DFT results

manganese selenate [Cmcm, #63]; HSE06 (remark: not the ground state); maximum site-projected spin moment 4.156 μB; vs experimental value: ordered moment 4.76 μB (α, NiSO4 type, for Mn, 5 K, neutron diffraction)
TiSn3S3Se5 [P3m1, #156], biaxially strained by +1% in the (0001) plane; MACE-MPA-0+D3(BJ) (machine-learned potential); volume 24 Å³ per atom
Mg3CdSe2Te2 [Pmmm]; PET-OMat-S (machine-learned potential); incompressibility 50 GPa
GdYO2 [R3m, #160]; PBE (remark: doubtful); density of states N(E) averaged over approximately EF ± 0.2 eV 0.779 states/eV per atom; spin polarization near EF 6.14 %
RbAlSiO4 [P6_3, #173]; LDA (remark: doubtful: it includes the strain energy of another functional's geometry); heat of formation -3.1 eV per atom
ordered Ge0.5Si0.5O2 [I4_1md, #109]; BLYP (remark: doubtful: it includes the strain energy of another functional's geometry); heat of formation -1.9 eV per atom
ordered Sr0.5Ca0.5TiO3 [I-42m, #121], biaxially strained by -1.6% in the (001) plane; PBEsol; ε⊥ (normal to the (001) plane) 1.135 %
anti-Ruddlesden–Popper Ca4Bi2O, +3% strain applied along the [001] axis; LDA; calculated lowest direct band-gap energy E_dir 1.047 eV
SnHfSi2O8 [P2/m, #10], Pm configuration, 67% heteroatomic pairs; MACE-MPA-0 (machine-learned potential) (remark: doubtful: a label or description may not fit the structure that was computed); total energy with respect to the Pm configuration with 22% unlike-atom pairs -10.30 meV per atom
GeScSbSe4 [I-4m2]; PET-OMat-S (machine-learned potential); volume 25 Å³ per atom
SnMoS4 [P-6m2]; vdW-DF2; volume 23 Å³ per atom
B2 titanium aluminide [Pm-3m, #221]; PBE; volume 16 Å³ per atom
tin diselenide, two-dimensional crystal, ε_biax = -1.2% in plane; PBE; IP 5.9 eV
thallium hexafluorosilicate [Fm-3m, #225], biaxially strained by -2% in the (111) plane; PET-OMAD-S (machine-learned potential); volume 16 Å³ per atom
IGZO [R3m, #160], +2.4% biaxial strain parallel to (0001), zero out-of-plane strain; PBEsol (remark: without LO-TO splitting); ω_max(Γ) 591 cm⁻¹
TaWTi2N4 [P3m1, #156], +2.4% strain applied along the [0001] axis; CHGNet 0.3.0 (machine-learned potential); ΔE vs. the undeformed cell 6.260 meV per atom; uniaxial stress (tension positive) 8.380 GPa
double perovskite Cs2CuBiCl6 [Fm-3m], at 4 GPa; PBE+D3; me* 0.38 mₑ
HfNi6Al [P4/mmm]; PBEsol (remark: doubtful: it includes the strain energy of another functional's geometry); heat of formation -0.5 eV per atom
KBiZr2O6 [Pmm2, #25]; PBE; maximum distance from O to its first-shell neighbors 2.375 Å
HfSn4S10 [P-3m1]; HSE06; calculated lowest direct band-gap energy E_dir 2.342 eV
Ti3MoN2 [Imm2, #44], biaxially strained by -2% in the (001) plane; PBE; unit-cell edge length a 4.084 Å; b lattice parameter 4.106 Å; c-axis lattice parameter 8.776 Å; calculated density 6.039 g/cm³; mean nearest-neighbour distance 2.039 Å; shortest bond length from Mo to its first coordination sphere 2.051 Å
In4P3As [R-3m]; PBEsol; calculated bandgap energy 0.0 eV
Ge7Si3 [R3m]; PBE; calculated bandgap energy 0.4 eV
ordered Hf0.25Zr0.75O2 [P-4m2, #115]; LDA; calculated bandgap energy 4.0 eV
RuSi2 [Fm-3m], on the lattice of CoSi2; optB88-vdW; density of states N(E) averaged over approximately EF ± 0.2 eV 0.609 states/eV per atom; Fermi-surface average of vF 6.506 10⁵ m/s
InAlO3 [R-3c, #167]; LDA; me* 0.28 mₑ
Mg2CdO3 [Immm, #71], biaxially strained by -1.5% in the (001) plane; optB88-vdW; me* 0.26 mₑ
scandium tantalate [Pnc2, #30], -1.6% strain applied along the [001] axis; MACE-MPA-0 (machine-learned potential); volume 12 Å³ per atom
bismuth monobromide [C2/m, #12]; rVV10 (remark: doubtful: the gap is so narrow that the bands may be inverted); me* 0.13 mₑ
pyrochlore Y2Mn2O7, FM ordering; HSE03; calculated bandgap energy 2.1 eV
Mg6SnS4Te3 [Immm], -0.5% biaxial strain in the (001) plane; PET-OMAD-S+D3(BJ) (machine-learned potential); ΔE vs. the undeformed cell 0.444 meV per atom; mean in-plane stress (negative in compression) -0.677 GPa
ordered Mg0.25Zn0.75O [P3m1, #156], -2% strain applied along the [0001] axis; rigid-ion Morse (force field); ΔE vs. the undeformed cell 1.060 meV per atom; uniaxial stress (tension positive) -1.326 GPa